DFT results

formula; symmetry; system; theory; remark; result
Sc2SbS; R3m; -; mBEEF; -; "average DOS within approximately ±0.2 eV of the Fermi level 0.629 states/eV per atom; average band velocity magnitude at EF 2.955 10⁵ m/s"
A15 Nb3Si; -; +0.5% strain applied along the [110] axis; hybrid DFT (HSE06); doubtful: the cells may differ in a second way, such as a distortion that only some of them made, so their differences needn't come from the stated change; "average DOS within approximately ±0.2 eV of the Fermi level 0.883 states/eV per atom; strain energy per atom -3.935 meV atom⁻¹; uniaxial stress (tension positive) 0.370 GPa"